DFT results

1. Ga₃CoTi₄ (P4/mmm): r2SCAN electronic density of states at the Fermi level N(EF) 0.64 per eV per atom
2. AuLa₂O₄ (I4/mmm): r2SCAN real part of the relative permittivity at 633 nm 1.5, imaginary part of the dielectric function at 633 nm 0.24